Simulation summary

low-cristobalite SiO2(101) (single-silanol coverage: 4.9 nm⁻²), band of the O-H stretch of OH bonded to Si (one mode per cell) at the reacting site after the step O-SiMe3* + SiH2Cl2 → O-SiH2Cl* + SiMe3Cl (earlier: SiMe3(NMe2) binds at O-H and loses NMe2 as HNMe2), slab model with a cell area of 1.6 nm²
functional: PBEsol
remark: not checked against measurements; the product may have lower forms; rough, from few k-points
IR band intensity per simulation cell (sum over both field directions parallel to the surface): 51 km/mol